When a defect pair of yttrium on the aluminum site and the oxygen self-interstitial (Y_Al–Oᵢ) in alpha-alumina (charge -1, spin 1/2, about C1 symmetry, nucleus: O with 2 Al at 1.85 Å, 1 O at 1.86 Å and 1 Y at 2.18 Å, part of the defect, 1.86 Å from the atom with the most spin) is calculated with HSE06 (remark: this charge is never the stable one), the ¹⁷O hyperfine coupling (A_xx + A_yy + A_zz)/3 is -105 MHz, the anisotropic part b of the ¹⁷O hyperfine interaction (A∥ = a_iso + 2b) is -75.6 MHz, the C_Q(¹⁷O) is -5.60 MHz, the η_EFG is 0.64, the atomic spin population (Voronoi partitioning) is 0.429 electrons and the integrated s spin density inside the atomic PAW sphere is 0.015 electrons.
We ran B3LYP-D4/C-PCM with no outer waters on [Pt(CH₃N₅)(OH)₄(H₂O)] dissolved in water (octahedral, singlet, ligand bound by 1 ring N, protonated at ring N; ligand, in any protonation state: 5-aminotetrazolate) and found that its r(Pt–N_ring) is 2.057 Å, its shortest Pt–O(hydroxide) distance is 1.965 Å, its longest Pt–O(hydroxo) distance is 2.030 Å and its r(Pt–O_water) is 2.115 Å.
When interstitial hydrogen in amorphous tin zinc oxide (Sn:Zn = 2:1) is calculated with HSE06 (remark: a learned potential made the glass; not checked against measurements; the RPA puts such levels lower in energy), the standard deviation σ of the site-resolved (+1/-1) charge-state transition levels (hydride centers only at charge -1) is 0.22 eV.
We ran r2SCAN on interstitial F in TaB2 (space group P6/mmm) (under 1 bar each of HF and H2, if no compound forms) (remark: not checked against measurements; the real crystal is probably full of vacancies, unlike this ideal one) and found that its log10 of the equilibrium concentration of dissolved F in atoms per host atom at 100 °C is -86.5, its log10 of the equilibrium concentration of dissolved F in atoms per host atom at 400 °C is -50.1 and its log10 of the equilibrium concentration of dissolved F in atoms per host atom at 800 °C is -33.2.